DFT results

bare a-HfO2, reaction [C4H9S]* + Hf(NMe2)4 → NMe2* + [C4H9S]Hf(NMe2)3 (Hf(NMe2)4 = tetrakis(dimethylamido)hafnium) at a full inhibitor layer of butanethiol (bound by BuSH → C4H9S* + H*; 0.8 per nm²), lateral cell area 1.19 nm², under 10 Pa of gas
functional: transition-state theory on rev-vdW-DF2//r2SCAN+rVV10
remark: not checked against measurements; in the adsorbed product the ligand only bridges to the surface; no saddle was found; one patch of a glass that a learned potential made; the products lie above the transition state; with estimated vibrations
log10 of the site-normalised net rate (s⁻¹) at 150 °C, parallel reactions not considered: -10.5
log10 of the site-normalised net rate (s⁻¹) at 250 °C, parallel reactions not considered: -5.3
log10 of the site-normalised net rate (s⁻¹) at 350 °C, parallel reactions not considered: -2.2

clean TiN (100) facet, reaction 4 PC8H18O3* → P2C16H34O5* + PC8H19O3* + PC8H17O3* + H2O* at a full inhibitor layer of octylphosphonic acid (bound by OctPO3H2 → PC8H18O3* + ½ H2; 5.0 per nm²), lateral cell area: 1.78 nm²
functional: optB88-vdW//r2SCAN+rVV10
remark: r2SCAN+rVV10 missed its lab check on layers' densities and losses; other bonds change too; the products may lie far above their lowest places
ΔE_rxn (adsorbed products): 1.30 eV